First-principles data

Crystal  Symmetry  System  Method  Remark  Result
AlCu₃Ga₄La₂  P4̄m2  -  r²SCAN  -  density of states within about 0.4 eV of the Fermi level 0.441 states/eV per atom
AgCa₂Pd₃  R3̄m  neutral vacant Ag site, 24 atoms per supercell, pure elements as reference  r²SCAN  -  formation energy 1.40 eV
Au₂Cu₃InSn₆  R3̄  neutral Au-on-Cu antisite defect (next to 1 Au, 1 In and 6 Sn), calculated in a cell of 24 atoms  r²SCAN+SOC  -  density of states within about 0.4 eV of the Fermi level 0.361 states/eV per atom
Ag₂CdSe₄Sn  Pm  neutral Sn-on-Cd antisite defect, calculated in a cell of 32 atoms  B3LYP  -  calculated widest gap near the Fermi level 1.522 eV; calculated gap between filled and empty levels 1.522 eV
GeNiPd  P4/nmm  -  HISS  -  density of states within about 0.4 eV of the Fermi level 0.127 states/eV per atom
PRh₃Y  I4mm  -  HSE  -  density of states within about 0.4 eV of the Fermi level 0.406 states/eV per atom
AlFe₈  I4/mmm  Co dopant on a Fe site (next to 1 Al and 13 Fe), 1 in every 24 substituted  GGA-PBEsol  -  density of states within about 0.4 eV of the Fermi level 0.978 states/eV per atom; spin polarisation near the Fermi level 20.32 %; net spin moment of the cell 47.41 μB; largest spin moment on one atom 2.234 μB
C₃Mo₆N₅Nb₂  P3m1  -  GGA-PBEsol  -  density of states within about 0.4 eV of the Fermi level 0.325 states/eV per atom
ordered Cd₀.₆Hg₀.₄Te  Cm  S dopant on a Te site (next to 4 Cd), 1 in every 15 substituted  vdW-DF2  doubtful: it includes the strain energy of another functional's geometry  substitution energy -0.40 eV
MgMoTi₂  -  (110) film, around 9 Å in thickness, indices relative to the ordered structure's axes, outermost Mg exchanged for Cd  r²SCAN  -  work function 4.40 eV
Bi₂O₆Se  Ccce  (110) surface, film thickness 10.7 Å  r²SCAN  -  calculated band gap 3.21 eV
RbNaSe  P4/nmm  (100) surface, 9.6 Å film  HSEsol  -  ionization potential 4.10 eV
Al₂BaGe₂  I4/mmm  Si dopant on a Ge site, 1 in every 10 substituted  GGA-PBEsol  -  substitution energy 0.23 eV
ordered Sc₃As₂Te₀.₅S₀.₅  C2/m  -  PET-MAD-S 1.6 (machine-learned potential)  -  shear modulus (Hill average) 57.17 GPa; Young's modulus (Hill average) 138.5 GPa; highest zone-centre vibration of the computed cell 293.6 cm⁻¹; energy of mixing from Sc3As2S and Sc3As2Te in the Immm structure 4.832 meV/atom; Poisson's ratio (Hill average) 0.211; longitudinal speed of sound in a polycrystal 5.680 km/s
L12 Co₃Ta  -  Be dopant on a Co site, 8.33% Be-doped  HSE  -  density of states within about 0.4 eV of the Fermi level 0.383 states/eV per atom
CsH₃Li₂O₃  P2₁/m  P dopant on an O site (site 2 of 3), 4.17% P-doped  HSE  -  lattice constant a 7.226 Å; lattice constant b 5.237 Å; lattice constant c 6.491 Å; mean distance from the doped site to its nearest neighbour 1.418 Å; change in volume per atom 7.947 %
BaNi₃  R3̄m  (112̄0) surface, film thickness 12.2 Å  r²SCAN+rVV10  -  density of states within about 0.2 eV of the Fermi level 1.057 states/eV per atom
ordered In₀.₁₂₅Al₀.₈₇₅As  Pmm2  Pb dopant on an In site, 1 in every 4 substituted  r²SCAN+rVV10  doubtful  substitution energy 1.76 eV
M-type LuO₄Ta  C2/c  Ag dopant on a Lu site, 25% Ag-doped  HSE  -  lattice constant a 6.825 Å; lattice constant b 11.00 Å; lattice constant c 5.011 Å; mean distance from the doped site to its 8 nearest neighbours 2.433 Å; change in volume per atom 0.817 %
Ru₇Si₆Zr₄  Im3̄m  neutral Si-on-Ru antisite defect (12-fold site), calculated in a cell of 34 atoms  r²SCAN+D3(BJ)  -  density of states within about 0.4 eV of the Fermi level 0.464 states/eV per atom
AgBr₄CuZn  P222  -  LDA  -  calculated band gap 1.07 eV
Zr3TiC2Sn2  P3m1  neutral Sn-on-Ti antisite, 32-atom cell, from the pure elements  r²SCAN  -  formation energy 4.29 eV
Ge₃HfO₈  P2/m  neutral vacant O site (site 4 of 4), 48 atoms per supercell, pure elements as reference  GGA-PBEsol  -  formation energy 5.39 eV
C₃Nb₂Ta  C2/m  -  HSE  -  density of states within about 0.4 eV of the Fermi level 0.272 states/eV per atom
Ca₂MgRh₃  P6₃/mmc  (101̄0) surface, film thickness 14.2 Å  vdW-DF3-opt1  -  work function 3.20 eV
Ba₂LaO₆Ru  R3̄  Sn dopant on a Ru site, 1 in every 4 substituted  GGA-PBEsol  not the ground state  net spin moment of the cell 8 μB; largest spin moment on one atom 1.457 μB
NZr₂  P3̄m1  -  EV93  -  density of states within about 0.4 eV of the Fermi level 0.774 states/eV per atom
Pd₅SiZn₂  Pbam  (100) surface, film thickness 13.4 Å  r²SCAN  -  density of states within about 0.2 eV of the Fermi level 0.301 states/eV per atom
Ir2Cu2S3O3  Cm  -  SevenNet-l3i5 (machine-learned potential)  -  shear modulus (Hill average) 17.33 GPa; Young's modulus (Hill average) 48.19 GPa; highest zone-centre vibration of the computed cell 569.3 cm⁻¹; Poisson's ratio (Hill average) 0.390; longitudinal speed of sound in a polycrystal 3.674 km/s; transverse speed of sound in a polycrystal 1.560 km/s
BaLaTe₂  R3̄m  -  r²SCAN  doubtful  density of states within about 0.4 eV of the Fermi level 0.495 states/eV per atom
Hf₃Te₂  I4/mmm  sheet, 2L  r²SCAN+D3(BJ)  -  density of states within about 0.2 eV of the Fermi level 0.390 states/eV per atom
Pt₃Ta  Pmmn  -  HSE  -  calculated band gap 0.00 eV